YScPdAg in F-43m, no. 216 / DFT (r2SCAN) / volume-specific absorption cross-section σ_abs/V of a small sphere in H₂O (400–700 nm): 33 μm²/μm³ / volume-specific absorption cross-section σ_abs/V of a small sphere in H₂O (700–1350 nm): 8.5 μm²/μm³
Sc5CuIn4 in P4/mmm / DFT (r2SCAN) / volume-specific absorption cross-section σ_abs/V of a small sphere in H₂O (400–700 nm): 16 μm²/μm³ / volume-specific absorption cross-section σ_abs/V of a small sphere in H₂O (700–1350 nm): 6.9 μm²/μm³
ordered YMg0.5Zn1.5 in P-3m1, no. 164 / DFT (r2SCAN) / volume-specific absorption cross-section σ_abs/V of a small sphere in H₂O (400–700 nm): 15 μm²/μm³ / volume-specific absorption cross-section σ_abs/V of a small sphere in H₂O (700–1350 nm): 6.6 μm²/μm³
Y2RhSnSi in C2/m, no. 12 / DFT (r2SCAN) / volume-specific absorption cross-section σ_abs/V of a small sphere in H₂O (400–700 nm): 15 μm²/μm³ / volume-specific absorption cross-section σ_abs/V of a small sphere in H₂O (700–1350 nm): 6.3 μm²/μm³
YAu7Zn5 in Imm2 / DFT (r2SCAN) / volume-specific absorption cross-section σ_abs/V of a small sphere in H₂O (400–700 nm): 19 μm²/μm³ / volume-specific absorption cross-section σ_abs/V of a small sphere in H₂O (700–1350 nm): 2.8 μm²/μm³
Sc3Al in P6_3/mmc, no. 194 / DFT (r2SCAN) / volume-specific absorption cross-section σ_abs/V of a small sphere in H₂O (400–700 nm): 19 μm²/μm³ / volume-specific absorption cross-section σ_abs/V of a small sphere in H₂O (700–1350 nm): 5.4 μm²/μm³
Y2Cu4Ga3Sn in P-4m2, no. 115 / DFT (r2SCAN) / volume-specific absorption cross-section σ_abs/V of a small sphere in H₂O (400–700 nm): 20 μm²/μm³ / volume-specific absorption cross-section σ_abs/V of a small sphere in H₂O (700–1350 nm): 5.7 μm²/μm³
Mg2AuGa in Fm-3m, no. 225 / DFT (r2SCAN) / volume-specific absorption cross-section σ_abs/V of a small sphere in H₂O (400–700 nm): 11 μm²/μm³ / volume-specific absorption cross-section σ_abs/V of a small sphere in H₂O (700–1350 nm): 0.85 μm²/μm³
Hf4AuZn in P4/mmm, no. 123 / DFT (r2SCAN) / volume-specific absorption cross-section σ_abs/V of a small sphere in H₂O (400–700 nm): 12 μm²/μm³ / volume-specific absorption cross-section σ_abs/V of a small sphere in H₂O (700–1350 nm): 5.2 μm²/μm³
RhPt3Sb8 in R-3, no. 148 / DFT (r2SCAN) / volume-specific absorption cross-section σ_abs/V of a small sphere in H₂O (400–700 nm): 8.3 μm²/μm³ / volume-specific absorption cross-section σ_abs/V of a small sphere in H₂O (700–1350 nm): 2.5 μm²/μm³
Y3Pt4Si4 in Immm, no. 71 / DFT (r2SCAN) / volume-specific absorption cross-section σ_abs/V of a small sphere in H₂O (400–700 nm): 12 μm²/μm³ / volume-specific absorption cross-section σ_abs/V of a small sphere in H₂O (700–1350 nm): 4.4 μm²/μm³
ScMnZn4 in F-43m / DFT (r2SCAN) / volume-specific absorption cross-section σ_abs/V of a small sphere in H₂O (400–700 nm): 18 μm²/μm³ / volume-specific absorption cross-section σ_abs/V of a small sphere in H₂O (700–1350 nm): 4.2 μm²/μm³
ScPd9Sb2 in P4/mmm, no. 123 / DFT (r2SCAN) / volume-specific absorption cross-section σ_abs/V of a small sphere in H₂O (400–700 nm): 13 μm²/μm³ / volume-specific absorption cross-section σ_abs/V of a small sphere in H₂O (700–1350 nm): 3.9 μm²/μm³
La2Ir2In in C2/c, no. 15 / DFT (r2SCAN) / volume-specific absorption cross-section σ_abs/V of a small sphere in H₂O (400–700 nm): 13 μm²/μm³ / volume-specific absorption cross-section σ_abs/V of a small sphere in H₂O (700–1350 nm): 4.9 μm²/μm³
MnFe2AuN in P4/mmm, no. 123 / DFT (r2SCAN) / volume-specific absorption cross-section σ_abs/V of a small sphere in H₂O (400–700 nm): 14 μm²/μm³ / volume-specific absorption cross-section σ_abs/V of a small sphere in H₂O (700–1350 nm): 5.8 μm²/μm³
Hf3Mo2Ag in P4/mmm / DFT (r2SCAN) / volume-specific absorption cross-section σ_abs/V of a small sphere in H₂O (400–700 nm): 14 μm²/μm³ / volume-specific absorption cross-section σ_abs/V of a small sphere in H₂O (700–1350 nm): 5.3 μm²/μm³
Ca2Ir4GeAs3 in P-4m2, no. 115 / DFT (r2SCAN) / volume-specific absorption cross-section σ_abs/V of a small sphere in H₂O (400–700 nm): 21 μm²/μm³ / volume-specific absorption cross-section σ_abs/V of a small sphere in H₂O (700–1350 nm): 5.9 μm²/μm³
Ca5Mg2Zn in Pbam, no. 55 / DFT (r2SCAN) / volume-specific absorption cross-section σ_abs/V of a small sphere in H₂O (400–700 nm): 54 μm²/μm³ / volume-specific absorption cross-section σ_abs/V of a small sphere in H₂O (700–1350 nm): 4.7 μm²/μm³
Sr2IrSbN in P4/mmm, no. 123 / r2SCAN+rVV10 / volume-specific absorption cross-section σ_abs/V of a small sphere in H₂O (400–700 nm): 21 μm²/μm³ / volume-specific absorption cross-section σ_abs/V of a small sphere in H₂O (700–1350 nm): 6.5 μm²/μm³
FeTi6N4 in Cmcm / DFT (r2SCAN) / volume-specific absorption cross-section σ_abs/V of a small sphere in H₂O (400–700 nm): 16 μm²/μm³ / volume-specific absorption cross-section σ_abs/V of a small sphere in H₂O (700–1350 nm): 5.2 μm²/μm³
Ti4PdC2 in Cmcm / DFT (r2SCAN) / volume-specific absorption cross-section σ_abs/V of a small sphere in H₂O (400–700 nm): 14 μm²/μm³ / volume-specific absorption cross-section σ_abs/V of a small sphere in H₂O (700–1350 nm): 6.2 μm²/μm³
La4GeAs2Te in P2/m, no. 10 / r2SCAN+rVV10 / volume-specific absorption cross-section σ_abs/V of a small sphere in H₂O (400–700 nm): 13 μm²/μm³ / volume-specific absorption cross-section σ_abs/V of a small sphere in H₂O (700–1350 nm): 7.3 μm²/μm³
Ba2NiPt3Sn4 in P-4m2, no. 115 / DFT (r2SCAN) / volume-specific absorption cross-section σ_abs/V of a small sphere in H₂O (400–700 nm): 28 μm²/μm³ / volume-specific absorption cross-section σ_abs/V of a small sphere in H₂O (700–1350 nm): 5.9 μm²/μm³
fluorite-type PtGa2 in Fm-3m, no. 225 / DFT (r2SCAN) / volume-specific absorption cross-section σ_abs/V of a small sphere in H₂O (400–700 nm): 31 μm²/μm³ / volume-specific absorption cross-section σ_abs/V of a small sphere in H₂O (700–1350 nm): 1.6 μm²/μm³